{"compound": "SrSmCuS3 (100) surface", "space_group": "Pnma", "system": "outermost layer S, subsurface Sm and S, from the bulk band edges", "method": "DFT (r2SCAN)", "remark": "4f levels left out", "ionization energy [eV]": 5.27}
{"compound": "K6MnS4 (11-20) surface", "space_group": "P63mc", "system": "outermost layer K, subsurface KS, from the bulk band edges", "method": "r²SCAN+rVV10", "ionization energy [eV]": 2.46}
{"compound": "hafnium tungstate (0001) surface", "space_group": "P-3m1", "system": "outermost layer O, subsurface W, from the bulk band edges", "method": "r²SCAN+rVV10", "ionization energy [eV]": 9.40}
{"compound": "Sr2Ca(BO3)2 (20-1) surface", "space_group": "C2/m", "system": "outermost layer O, subsurface B, from the bulk band edges", "method": "hybrid DFT (HSE06)", "ionization energy [eV]": 6.62}